PBEsol predicts that NbRuRhAl [#99] has a volume per atom of 14 Å³ per atom.
PBEsol gives La$_2$GaTe [#166] a direction-averaged ρλ of 24.54 10⁻¹⁶ Ω m², a resistivity–mean free path product in the basal plane of 18.94 10⁻¹⁶ Ω m², a ρλ product along [001] of 60.14 10⁻¹⁶ Ω m², an isotropic Poisson ratio (VRH) of 0.326, a longitudinal wave velocity of the polycrystalline aggregate of 3.650 km/s and a transverse sound velocity v$_t$ of the polycrystalline aggregate of 1.855 km/s.
rVV10 gives TiO$_3$ [#63] (remark: doubtful) an electron effective mass of 3.08 m_e.
optB88-vdW predicts that ScSbSe [#139] has a volume per atom of 24 Å³ per atom.
HSE06 gives Rb2AsF5 [I4mm] a calculated energy gap of 6.4 eV.
OFR2 predicts that Mg$_6$CuAl [#38] has a volume per atom of 19 Å³ per atom.
EAM (force field) predicts that Ag$_5$Cu$_3$ [#123] (+0.75% strain applied along the [110] axis) has a volume per atom of 15 Å³ per atom.
PBEsol predicts that B$_3$PAsSb [#156] ((0001) biaxial strain, ε = -1.5%) has a strain-induced change in total energy of 7.116 meV per atom and an average of the two in-plane principal stresses (tension taken as positive) of -5.416 GPa.
rev-vdW-DF2 gives fluorite-type platinum dialuminide a softest optical mode frequency at q = 0 (negative if unstable) of 231.0 1/cm.
HSE06 gives YHfCu$_4$Al$_2$ [#187] an E$_{form}$ of -0.4 eV atom⁻¹.
r²SCAN predicts that BePb4S5 [R-3m] has an E$_{form}$ of -0.5 eV atom⁻¹.
r²SCAN predicts that Ba2STe [R3m] has a volume per atom of 51 Å³ per atom.
LDA gives ordered Mg$_{0.125}$Cd$_{0.875}$S [#156] a calculated smallest direct gap of 1.311 eV.
HISS predicts that Y$_2$BiO$_2$ [#139] (+3% strain applied along the [100] axis) has a volume per atom of 20 Å³ per atom.
r²SCAN predicts that NbMo [#221] has a volume per atom of 17 Å³ per atom.
rev-vdW-DF2 gives YRu [Pm-3m] an elastic stiffness c44 of 40.46 GPa, an isotropic Poisson ratio (VRH) of 0.314, a longitudinal wave velocity of the polycrystalline aggregate of 4.800 km/s, a transverse sound velocity v$_t$ of the polycrystalline aggregate of 2.497 km/s and a Θ$_D$ (elastic) of 310.3 K.
r2SCAN+SOC gives Sc$_2$Pt$_3$Zn [#164] a volume per atom of 16 Å³ per atom.
AM05 predicts that ordered Mg$_{0.6}$Zn$_{0.4}$S$_{0.6}$Se$_{0.4}$ [#160] (pressure: 2 GPa) has a volume per atom of 22 Å³ per atom.
rVV10 predicts that VTaCSe2 [P3m1] (-0.75% biaxial strain in the (11-20) plane) has a softest optical mode frequency at q = 0 (negative if unstable) of 100.5 1/cm.
TASK gives RbMgAsCl$_6$ [#149] a calculated energy gap of 4.4 eV.
r²SCAN gives K$_2$Ba$_2$BiSb [#115] (2/2 SL) a volume per atom of 48 Å³ per atom.
vdW-DF2 gives SiC (carborundum) [#44] (pressure: 15 GPa) a calculated smallest direct gap of 2.291 eV. Experimentally, SiC (cubic, F-43m) at ambient pressure has a smallest direct gap of 6.0 eV (300 K).
r²SCAN gives cubic Hf3N4 [I-43d] (+1.5% uniaxial strain along [110]) a mass per unit volume of 12.93 g/cm3, an average nearest-neighbour interatomic distance of 2.182 Å, a minimum first-shell coordination distance d$_{min}$ of Hf of 2.178 Å, a longest center-to-vertex distance in the Hf coordination polyhedron of 2.543 Å and an average lateral strain of -0.397 %. In the lab, unstrained Hf3N4 (cubic (c-Hf3N4), I-43d) shows a density of 13.06 g/cm³.
HSE06 gives Sr$_4$Ir$_4$TlCdSi$_2$ [#107] a calculated energy gap of 0.0 eV.